Computed values

formula; case; theory; remark; ΔΦBn (doped − undoped) [eV]
Ge_Ga at the Pt(001)/GaAs(001) interface; 1.56 x 10^14 cm^-2; HSE06; "a coarse k-mesh; an idealized interface; the same calculation in r2SCAN failed its lab check on Si and Ge"; 0.02